First-principles data

1. BaMgRh2N2 [P4/mmm]: SG4 formation energy per atom -0.1 eV/atom